According to r2SCAN, MnNi2Pt9 (space group P4/mmm, #123) has an energy above hull of 8 meV/atom, a states at Fermi level of 0.94 per eV per atom and an unenhanced Sommerfeld coefficient of 26.5 mJ/(mol K²). According to r2SCAN, MgIn5Sn (space group P4/mmm, #123) has an energy above hull of 77 meV/atom. At the r2SCAN level, Mg3In12Sn (space group P4/mmm, #123) shows an energy above hull of 48 meV/atom. At the r2SCAN level, TiTaMn4 (space group F-43m, #216) shows an energy above hull of 46 meV/atom. At the r2SCAN level, Ba2Ru3O9 (space group I23, #197) shows an energy above hull of 0.0 meV/atom, a states at Fermi level of 0.12 per eV per atom, an unenhanced Sommerfeld coefficient of 4.1 mJ/(mol K²) and a density of 5.76 g/cm³. At the r2SCAN level, In6SnBi (space group P4/mmm, #123) shows an energy above hull of 90 meV/atom. At the r2SCAN level, Sm2O3 (space group P-3m1) shows an energy above hull of 18 meV/atom. According to r2SCAN, La2CoNi3As4 (space group P-4m2, #115) has an energy above hull of 14 meV/atom. At the r2SCAN level, Ti2Mn3Al (space group P4/mmm) shows an energy above hull of 46 meV/atom. At the r2SCAN level, Dy3Co11B4 (space group P6/mmm, #191) shows an energy above hull of 32 meV/atom, a states at Fermi level of 0.47 per eV per atom and an unenhanced Sommerfeld coefficient of 19.8 mJ/(mol K²). According to r2SCAN, Hf3V2Al6 (space group Pmmn, #59) has an energy above hull of 69 meV/atom. According to r2SCAN, In7Te (space group Fm-3m, #225) has an energy above hull of 113 meV/atom. At the r2SCAN level, La2Ni3ZnAs4 (space group P-4m2, #115) shows an energy above hull of 53 meV/atom. At the r2SCAN level, Sr5Ge2As (space group I4/mcm, #140) shows an energy above hull of 23 meV/atom and a cohesive energy of 3.30 eV/atom. According to r2SCAN, V3W3Al2 (space group R32, #155) has an energy above hull of 46 meV/atom. At the r2SCAN level, In6Ga2Sn (space group C2/m) shows an energy above hull of 92 meV/atom. According to r2SCAN, Cr5RuRh6 (space group Immm, #71) has an energy above hull of 10 meV/atom. At the r2SCAN level, CeDyZn2As2O2 (space group P4mm, #99) (remark: 4f levels left out) shows an energy above hull of 7 meV/atom. At the r2SCAN+U+rVV10 level, CoNpI6 (space group C2/m, #12) shows an energy above hull of 25 meV/atom. According to r2SCAN, Cr6FeRh5 (space group Immm, #71) has an energy above hull of 55 meV/atom. According to r2SCAN, Ce2OsRhAs2O2 (space group P-4m2, #115) has an energy above hull of 0.0 meV/atom, a states at Fermi level of 0.45 per eV per atom and an unenhanced Sommerfeld coefficient of 8.48 mJ/(mol K²). According to r2SCAN, Ca3Al (space group Pnma, #62) has an energy above hull of 29 meV/atom, a states at Fermi level of 0.29 per eV per atom and an unenhanced Sommerfeld coefficient of 2.76 mJ/(mol K²). As measured, Ca3Al (amorphous) has a Sommerfeld coefficient of 2.54 ×10⁻⁴ k_B/K per atom (low-temperature specific heat). At the r2SCAN level, Sm5Si3C (space group P63/mcm, #193) shows an energy above hull of 65 meV/atom. According to r2SCAN+U, Mn3In2O8 (space group P-1, #2) has an energy above hull of 59 meV/atom, a states at Fermi level of 0.21 per eV per atom, an unenhanced Sommerfeld coefficient of 6.5 mJ/(mol K²) and a density of 5.85 g/cm³. At the r2SCAN level, Sm4Pd4Si3 (space group C2/c, #15) shows an energy above hull of 49 meV/atom. According to r2SCAN+rVV10, GeSb6Te10 (space group R-3m, #166) has an energy above hull of 4 meV/atom. At the r2SCAN level, ZnIn6Sn (space group C2/m, #12) shows an energy above hull of 92 meV/atom. At the r2SCAN+rVV10 level, Ba2MgAg (space group R3m, #160) shows an energy above hull of 55 meV/atom, a cohesive energy of 2.46 eV/atom, a states at Fermi level of 0.87 per eV per atom, an unenhanced Sommerfeld coefficient of 8.16 mJ/(mol K²) and a density of 3.93 g/cm³. According to r2SCAN, TaNb2Mn3 (space group P4/mmm, #123) has an energy above hull of 42 meV/atom. At the r2SCAN+rVV10 level, Cs8Br4Cl3 (space group C2/m, #12) shows an energy above hull of 56 meV/atom, a cohesive energy of 3.05 eV/atom and a density of 3.44 g/cm³. According to r2SCAN, MgIn2Sn (space group Cmmm, #65) has an energy above hull of 99 meV/atom. At the r2SCAN level, LuAsSe (space group Pnma, #62) shows an energy above hull of 14 meV/atom, a states at Fermi level of 0.009 per eV per atom and an unenhanced Sommerfeld coefficient of 0.06 mJ/(mol K²).